DFT results

We ran r2SCAN on ErMnNi4 (space group F-43m) and found that its D_calc is 9.46 g/cc, its energy relative to the most stable decomposition products is 8 meV per atom and its electronic density of states at the Fermi level N(E_F) is 0.81 per eV per atom.
When stannite CuZn2InS4 (space group I-42m) is calculated with r2SCAN, the D_calc is 4.46 g/cc, the energy relative to the most stable decomposition products is 5 meV per atom and the cohesion energy is 3.44 eV per atom.
We ran r2SCAN on Sr3Cu4As4 (space group P-3m1) and found that its D_calc is 5.72 g/cc, its energy relative to the most stable decomposition products is 46 meV per atom, its cohesion energy is 3.70 eV per atom and its electronic density of states at the Fermi level N(E_F) is 0.42 per eV per atom.
When trirutile-type lithium hexafluoromolybdate(IV) is calculated with r2SCAN, the D_calc is 3.74 g/cc, the energy relative to the most stable decomposition products is -33 meV per atom and the cohesion energy is 4.51 eV per atom.